Simulation summary

formula  symmetry  system  method  remark  result
vanadium(IV) oxide(100) slab  I4/m  15.0 Å film  r2SCAN  -  average nearest-neighbor distance 1.840 Å; film thickness (nucleus to nucleus) 14.39 Å; closest atom–atom distance 1.739 Å
Mg2ZrTiO6  P4mm  In substituting for Ti, 1 in 4  HSE06  doubtful: it includes the strain energy of another functional's geometry  ΔE_sub 7.45 eV
Mg2Ag4SnGeSe8  C2  -  PET-MAD-S 1.6 (machine-learned potential)  -  θD from elastic constants 172.8 K
PdCo2NiGe2  P3m1  -  r2SCAN  -  DOS near EF (about ±0.4 eV) 0.563 states/eV per atom; DOS spin polarization near EF -32.38 %; largest single-site spin moment (m_max) 1.478 μ_B